DFT results

Task: estimate the PBE+U result for a (100)-cut slab of ordered Zr0.5Ti0.5O2 (~8 Å thick).
Answer: theoretical E_gap 3.15 eV